Calculated properties

Q: What does r²SCAN+rVV10 give for hexafluoroacetylacetone (enol) adsorbed on diamond(100)-(2×1), with one H on each dimer atom (coverage 0.99 per nm², intact) (remark: not checked against measurements)?
A: The adsorption energy, defined as E(adsorbate/surface) − E(surface) − E(free adsorbate) is -0.56 eV.

Q: What does r²SCAN + SOC + Boltzmann transport with a constant relaxation time give for orthorhombic ReYB₄ [Pbam, orthorhombic] (r2SCAN structure, axes c < a < b) (remark: the same calculation in r2SCAN missed its lab check on Hall coefficients for a constant mean free path; the mean Hall coefficient's sign depends on the scattering that is assumed)?
A: The weak-field ordinary Hall coefficient at 295 K with the magnetic field along the a axis is 5.18 ×10⁻¹⁰ m³/C, the ordinary low-field Hall coefficient RH for B ∥ b at 295 K (negative for electrons) is 4.98 ×10⁻¹⁰ m³/C, the ordinary Hall resistivity per unit field ρH/B at 295 K for weak B along c (negative for electron-like conduction) is 3.08 ×10⁻¹⁰ m³/C and the orientationally averaged weak-field ordinary Hall coefficient at 295 K is 4.41 ×10⁻¹⁰ m³/C.

Task: estimate the transition-state theory on rev-vdW-DF2 on r²SCAN+rVV10 geometries result for one NH3 molecule in amorphous C₉₆H₅₄ (a-C:H, [H] = 36 at.%) (remark: not checked against measurements; the glass is a bond-switching model; for the intact gas, which may also react with the glass; uncertain by an order of magnitude or more; a real film may be far more permeable).
Answer: log10 P (P in mol m⁻¹ s⁻¹ Pa⁻¹, dilute gas, 200 °C, median of 5 cells) -33.8 and log10 P (P in mol m⁻¹ s⁻¹ Pa⁻¹, dilute gas, 400 °C, median of 5 cells) -28.3

Q: What does GGA-PBEsol give for wurtzite AlN co-doped with Zn (8.33% of cation sites) and Ti (8.33% of cation sites) ((0001) film at +2% biaxial strain, one quasi-random Al40Zn4Ti4N48 cell) (remark: not checked against measurements)?
A: The static dielectric constant perpendicular to c at fixed strain is 9.74 and the low-frequency dielectric constant for E ∥ c, clamped cell is 13.39.

Q: What does r²SCAN give for Pca2₁ Hf₀.₅Zr₀.₅O₂ with 3.12% Mg on cation sites, compensated by vacancies on 1.56% of O sites ((001) film at +1% biaxial strain, one quasi-random Zr16Hf15MgO63 cell) (remark: not checked against measurements)?
A: The lattice parameter a is 5.310 Å, the cell parameter b is 5.100 Å and the lattice parameter c is 5.061 Å.

Q: What does r²SCAN molecular dynamics give for one impact of a neutral 4 eV Xe atom on bare Pt(111) slab (incident at 45° from the normal, on a line that passes 1.63 Å from Pt at the top and 1.95 Å from Pt at the top, slab at 0 K) (remark: one trajectory, not a mean)?
A: The total kinetic energy of the atoms remaining at the end of the 520 fs trajectory is 0.50 eV, the potential energy change at the end of the simulation (520 fs) is 0.61 eV and the E_diss (damping into the surrounding solid, end of the 520 fs run) is 0.52 eV.

Q: What does harmonic transition-state theory on rev-vdW-DF2 give for decomposition of adsorbed CH₃C to adsorbed CH₃ and adsorbed atomic carbon on Ni/Si-terminated NiSi(111) (remark: this method missed its lab check on barriers; the surface itself rearranges)?
A: The log10 of the reverse rate constant in s⁻¹ at 300 °C, per site at unit coverages is -6.6.

Q: What does HSE give for the Cl_{O}-N_{O} complex in beta-Ga₂O₃ (in its lowest form at each charge) (remark: not checked against measurements)?
A: The algebraically smallest eigenvalue of Pij, the elastic dipole tensor, in the 0 charge state (positive if the crystal expands) is 12.8 eV, the median of the three elastic dipole tensor eigenvalues for the defect with charge 0 (positive when the crystal tends to expand) is 13.1 eV and the largest eigenvalue of the defect force-dipole tensor at charge 0 (positive when the defect expands the lattice) is 16.7 eV.

Q: What does RPBE//rev-vdW-DF2 give for CpH(ads) → Cp(ads) + H(ads) on W(110)?
A: The reaction barrier measured from the adsorbed reactant is 0.29 eV and the ETS relative to the gas-phase reactant is -0.95 eV.

Q: What does r²SCAN + Boltzmann transport with a constant mean free path give for tetragonal Cu₂Sc [I4/mmm, tetragonal] (r2SCAN structure) (remark: this method missed its lab check)?
A: The weak-field ordinary Hall coefficient at 295 K with the magnetic field along the a axis is -1.72 ×10⁻¹⁰ m³/C, the ordinary Hall resistivity per unit field ρH/B at 295 K for weak B along c (negative for electron-like conduction) is 2.55 ×10⁻¹⁰ m³/C and the orientationally averaged weak-field ordinary Hall coefficient at 295 K is -0.297 ×10⁻¹⁰ m³/C.

Q: What does RPBE give for Pb on Nb(100) in pseudomorphic registry (remark: the same calculation in r2SCAN+rVV10 missed its lab check on wetting; a layer relaxed to another structure in this method)?
A: The energy cost per atom of growing monolayer 3 from strain-free bulk metal is 0.07 eV.

Q: What does r²SCAN+rVV10 give for AlMe2Cl adsorbed on Co(0001), with a full layer of H in fcc hollows (coverage 1.19 per nm², intact)?
A: The E_def,surf is 0.04 eV, the ΔE_def of the adsorbate is 0.10 eV, the interaction energy of adsorbate and substrate frozen in their adsorbed geometries is -0.72 eV and the nonlocal dispersion contribution to the adsorption energy is -0.40 eV.

Task: estimate the ωB97M-V with measured sublimation enthalpies and rev-vdW-DF2's formation energy of the solid result for the reaction TaI5(g) + 13/2 SiH3Cl(g) → TaSi2(s) + 5/4 SiI4(g) + 13/4 SiH2Cl2(g) + 13/2 H2(g) (remark: this method missed its lab check).
Answer: enthalpy of reaction at 298 K -2.77 eV

Q: What does LAK ΔSCF on r²SCAN geometries give for an O atom (neighbours In at 2.07 Å (which has 5 O), Zn at 2.12 Å (4 O), In at 2.21 Å (6 O), In at 2.55 Å (5 O); 2.93 Å from the defect) at an O vacancy (charge +2; the missing O was bonded to 3 In; nearest metals In at 1.9 Å, In at 2.1 Å, In at 2.6 Å, Zn at 2.9 Å and Zn at 3.3 Å) in amorphous In-Zn oxide (In:Zn = 1:1) (remark: not checked against measurements; a learned potential made the glass; without the cell's charged background, about 0.2 eV higher per unit of positive charge)?
A: The oxygen 1s core-level binding energy minus its mean value in the film without defects is 0.14 eV.

Q: What does ωB97M-V//ωB97X-D3(BJ) give for gaseous SiCl2(SH) (name: dichloro(sulfanyl)silicon) (remark: not checked against measurements)?
A: The first vertical ionization energy is 8.48 eV, the adiabatic ionisation potential (AIP) is 7.29 eV, the E(neutral) − E(anion) with both at the neutral equilibrium geometry is 1.76 eV, the EA_adiab is 2.78 eV and the vertical detachment energy of the anion is 3.60 eV.

Q: What does binary-encounter-Bethe (BEB) theory on Hartree-Fock orbitals with an ωB97M-V threshold give for gaseous NbS (name: niobium monosulfide) (remark: not checked against measurements; Hartree-Fock's electronic state may differ from DFT's)?
A: The total electron impact ionisation cross-section at 8 eV is 0.189 Å², the total electron impact ionisation cross-section at 10 eV is 0.879 Å², the total electron impact ionisation cross-section at 12 eV is 2.44 Å², the total electron impact ionisation cross-section at 15 eV is 4.56 Å², the total electron impact ionisation cross-section at 20 eV is 6.97 Å² and the total electron impact ionisation cross-section at 30 eV is 9.39 Å².

Task: estimate the ωB97M(2)//PBE0-D3(BJ) result for the gas-phase reaction BCl3(NCMe) → BCl3 + MeCN (NCMe: acetonitrile) (remark: this method missed its lab check).
Answer: ΔH_diss(298 K) of the bond 30.4 kJ/mol

Q: What does HSE06-D3(BJ)//r²SCAN+rVV10 give for the reaction O-H* + HfCp(NMe2)3 → O-Hf(C5H5)(NMe2)2* + HNMe2 (HfCp(NMe2)3 = (cyclopentadienyl)tris(dimethylamido)hafnium) at a full inhibitor layer of butanethiol (bound by BuSH + OH* → C4H9S* + H2O; 3.3 per nm²), less one molecule per cell, on a-HfO₂ with an OH site density of 6.7 sites/nm² (1.19 nm² cell) (remark: not checked against measurements; one patch of a glass that a learned potential made)?
A: The ΔE_rxn (separated reactants → adsorbed products) is -1.19 eV.

Task: estimate the HSE result for a silicon dangling bond back-bonded to three silicon atoms near the interface of SiO₂ with Si(001) (0.8 Å into the Si from interface 2) (remark: one site in one model; this method failed its lab check).
Answer: vertical charge transition level above the Si VBM (charge 0 → -1) 1.11 eV, Franck-Condon relaxation energy in charge state -1 after the vertical transition from 0 0.29 eV, vertical charge transition level above the Si VBM (charge -1 → 0) 0.46 eV, Franck-Condon relaxation energy in charge state 0 after the vertical transition from -1 0.36 eV and mass-weighted atomic displacement on charge capture or emission, ΔQ (0/-1) 2.5 amu^½ Å

Q: What does optB88-vdW//rev-vdW-DF2 give for the (001) face of orthorhombic Rh₂Si [Pnma, orthorhombic] (outer planes as cut: Rh/Si/Rh/Rh at depths of 0.0/0.3/0.9/1.7 Å, axes: 5.5 × 3.9 × 7.4 Å) (remark: not checked against measurements)?
A: The surface formation energy is 2.20 J/m^2.

Task: estimate the r²SCAN-D4//ωB97X-D3(BJ) result for the exit-channel complex of the gas-phase MoF₅ + BH₃ → MoHF₄ + BH₂F ligand exchange (doublet) (remark: not checked against measurements).
Answer: relative enthalpy ΔH at 298 K (isolated reactants taken as zero) -82.2 kJ/mol

Q: What does rev-vdW-DF2 give for the band of the bend of OH bonded to Si (mixed with the Si-O stretch of OH bonded to Si; one mode per cell) at the reacting site before the step O-SiH3* + H2O → O-SiH2(OH)* + H2 (earlier: SiH3(NiPr2) binds at O-H and loses NiPr2 as HNiPr2) on α-cristobalite SiO₂(101) surface with 4.9 single silanol groups per nm² (1.6 nm² cell) (remark: not checked against measurements)?
A: The out-of-plane IR intensity per cell is 59 km/mol.

Task: estimate the r²SCAN with HSE06 band edges result for interstitial Ta in α-Al2O3 [R-3c] (remark: a lower state may be missing; the guest may have taken a host atom's site; spin-orbit coupling matters here, and is left out; less sure for a partly filled d or f shell; an unsure finite-size correction; the host's gap may be too narrow).
Answer: transition level (5+/4+) below Ec 4.92 eV, transition level (4+/3+) above Ev 4.22 eV and transition level (4+/3+) below Ec 3.89 eV

Task: estimate the PBE0-D3(BJ)//ωB97X-D3(BJ) result for gaseous BH2(tBu) (name: (tert-butyl)borane).
Answer: first vertical ionization energy 10.10 eV